NiWP [No. 189] by the learned potential PET-OMATPES, at its own relaxed structure and not DFT's → volume after relaxation with a machine learning potential 12.16 Å3/atom, ML-potential energy of formation for structures optimised with the same potential -0.341 eV atom⁻¹, energy relative to competing phases from a machine-learning potential at its own optimized geometries 53 meV per atom
AgH2F4 [P21/c] by the learned potential PET-MAD, at its own relaxed structure and not DFT's → volume after relaxation with a machine learning potential 11.13 Å3/atom, ML-potential energy of formation for structures optimised with the same potential -1.479 eV atom⁻¹, energy relative to competing phases from a machine-learning potential at its own optimized geometries 23 meV per atom
CrAlO$_{4}$ [No. 65] by the learned potential PET-OMATPES, at its own relaxed structure and not DFT's → volume after relaxation with a machine learning potential 9.09 Å3/atom, ML-potential energy of formation for structures optimised with the same potential -2.422 eV atom⁻¹, energy relative to competing phases from a machine-learning potential at its own optimized geometries 78 meV per atom
Ni$_{2}$Ba$_{2}$GeP [No. 62] by the learned potential PET-OMATPES, at its own relaxed structure and not DFT's → volume after relaxation with a machine learning potential 23.71 Å3/atom, ML-potential energy of formation for structures optimised with the same potential -0.815 eV atom⁻¹, energy relative to competing phases from a machine-learning potential at its own optimized geometries 1 meV per atom
U$_{2}$La$_{2}$O$_{9}$ [No. 164] by the learned potential PET-OMATPES, at its own relaxed structure and not DFT's → volume after relaxation with a machine learning potential 15.32 Å3/atom, ML-potential energy of formation for structures optimised with the same potential -3.309 eV atom⁻¹, energy relative to competing phases from a machine-learning potential at its own optimized geometries 254 meV per atom
Ni$_{9}$Co$_{3}$Mg$_{2}$Ca$_{4}$ [No. 156] by the learned potential PET-OMATPES, at its own relaxed structure and not DFT's → volume after relaxation with a machine learning potential 14.58 Å3/atom, ML-potential energy of formation for structures optimised with the same potential -0.071 eV atom⁻¹, energy relative to competing phases from a machine-learning potential at its own optimized geometries 45 meV per atom
In$_{3}$GeSbSe$_{3}$ [No. 6] by the learned potential PET-MAD, at its own relaxed structure and not DFT's → volume after relaxation with a machine learning potential 30.67 Å3/atom, ML-potential energy of formation for structures optimised with the same potential -0.450 eV atom⁻¹, energy relative to competing phases from a machine-learning potential at its own optimized geometries 62 meV per atom
Sn$_{2}$SrICl$_{5}$ [No. 40] by the learned potential PET-MAD, at its own relaxed structure and not DFT's → volume after relaxation with a machine learning potential 29.37 Å3/atom, ML-potential energy of formation for structures optimised with the same potential -1.611 eV atom⁻¹, energy relative to competing phases from a machine-learning potential at its own optimized geometries 11 meV per atom
Ta2NiSi2 [C2/m] by the learned potential PET-OMATPES, at its own relaxed structure and not DFT's → volume after relaxation with a machine learning potential 14.01 Å3/atom, ML-potential energy of formation for structures optimised with the same potential -0.642 eV atom⁻¹, energy relative to competing phases from a machine-learning potential at its own optimized geometries 12 meV per atom
lithium aluminum tetrafluoride [No. 143] by the learned potential PET-MAD, at its own relaxed structure and not DFT's → volume after relaxation with a machine learning potential 9.62 Å3/atom, ML-potential energy of formation for structures optimised with the same potential -3.589 eV atom⁻¹, energy relative to competing phases from a machine-learning potential at its own optimized geometries 70 meV per atom
Cr$_{2}$Rb$_{3}$H$_{3}$F$_{6}$ [No. 160] by the learned potential PET-OMATPES, at its own relaxed structure and not DFT's → volume after relaxation with a machine learning potential 16.28 Å3/atom, ML-potential energy of formation for structures optimised with the same potential -2.206 eV atom⁻¹, energy relative to competing phases from a machine-learning potential at its own optimized geometries 73 meV per atom
Zr$_{3}$Sc$_{3}$C$_{2}$S$_{4}$ [No. 156] by the learned potential PET-MAD, at its own relaxed structure and not DFT's → volume after relaxation with a machine learning potential 16.22 Å3/atom, ML-potential energy of formation for structures optimised with the same potential -1.674 eV atom⁻¹, energy relative to competing phases from a machine-learning potential at its own optimized geometries 84 meV per atom
MnPt2Se4 [C2/m] by the learned potential PET-OMATPES, at its own relaxed structure and not DFT's → volume after relaxation with a machine learning potential 20.38 Å3/atom, ML-potential energy of formation for structures optimised with the same potential -0.453 eV atom⁻¹, energy relative to competing phases from a machine-learning potential at its own optimized geometries 136 meV per atom
TiLaB$_{2}$O$_{6}$ [No. 148] by the learned potential PET-MAD, at its own relaxed structure and not DFT's → volume after relaxation with a machine learning potential 11.36 Å3/atom, ML-potential energy of formation for structures optimised with the same potential -3.058 eV atom⁻¹, energy relative to competing phases from a machine-learning potential at its own optimized geometries 82 meV per atom
Ni$_{3}$Hf$_{2}$Si [No. 194] by the learned potential PET-OMATPES, at its own relaxed structure and not DFT's → volume after relaxation with a machine learning potential 13.63 Å3/atom, ML-potential energy of formation for structures optimised with the same potential -0.664 eV atom⁻¹, energy relative to competing phases from a machine-learning potential at its own optimized geometries 46 meV per atom
PtTl$_{2}$I$_{5}$ [No. 2] by the learned potential PET-MAD, at its own relaxed structure and not DFT's → volume after relaxation with a machine learning potential 40.75 Å3/atom, ML-potential energy of formation for structures optimised with the same potential -0.475 eV atom⁻¹, energy relative to competing phases from a machine-learning potential at its own optimized geometries 26 meV per atom
MoRuP2 [P63/mmc] by the learned potential PET-MAD, at its own relaxed structure and not DFT's → volume after relaxation with a machine learning potential 14.35 Å3/atom, ML-potential energy of formation for structures optimised with the same potential -0.575 eV atom⁻¹, energy relative to competing phases from a machine-learning potential at its own optimized geometries 86 meV per atom
NiC$_{6}$BiTe [No. 156] by the learned potential PET-OMATPES, at its own relaxed structure and not DFT's → volume after relaxation with a machine learning potential 16.83 Å3/atom, ML-potential energy of formation for structures optimised with the same potential 0.008 eV atom⁻¹, energy relative to competing phases from a machine-learning potential at its own optimized geometries 66 meV per atom
Fe$_{3}$Ba$_{7}$Ge$_{4}$Te$_{6}$ [No. 164] by the learned potential PET-OMATPES, at its own relaxed structure and not DFT's → volume after relaxation with a machine learning potential 34.83 Å3/atom, ML-potential energy of formation for structures optimised with the same potential -1.303 eV atom⁻¹, energy relative to competing phases from a machine-learning potential at its own optimized geometries 123 meV per atom
Sn$_{4}$Co$_{2}$La$_{3}$Sb$_{3}$ [No. 65] by the learned potential PET-OMATPES, at its own relaxed structure and not DFT's → volume after relaxation with a machine learning potential 25.19 Å3/atom, ML-potential energy of formation for structures optimised with the same potential -0.628 eV atom⁻¹, energy relative to competing phases from a machine-learning potential at its own optimized geometries 137 meV per atom
Cr$_{2}$OS$_{2}$ [No. 60] by the learned potential PET-OMATPES, at its own relaxed structure and not DFT's → volume after relaxation with a machine learning potential 14.01 Å3/atom, ML-potential energy of formation for structures optimised with the same potential -1.448 eV atom⁻¹, energy relative to competing phases from a machine-learning potential at its own optimized geometries 122 meV per atom
K3LuTeO6 [P312] by the learned potential PET-MAD, at its own relaxed structure and not DFT's → volume after relaxation with a machine learning potential 15.94 Å3/atom, ML-potential energy of formation for structures optimised with the same potential -1.965 eV atom⁻¹, energy relative to competing phases from a machine-learning potential at its own optimized geometries 143 meV per atom
Al$_{7}$Pt$_{6}$Sc$_{2}$ [No. 148] by the learned potential PET-MAD, at its own relaxed structure and not DFT's → volume after relaxation with a machine learning potential 17.09 Å3/atom, ML-potential energy of formation for structures optimised with the same potential -1.095 eV atom⁻¹, energy relative to competing phases from a machine-learning potential at its own optimized geometries 67 meV per atom
Ca2CoNi2Rh [C2/m] by the learned potential PET-OMATPES, at its own relaxed structure and not DFT's → volume after relaxation with a machine learning potential 16.01 Å3/atom, ML-potential energy of formation for structures optimised with the same potential -0.185 eV atom⁻¹, energy relative to competing phases from a machine-learning potential at its own optimized geometries 30 meV per atom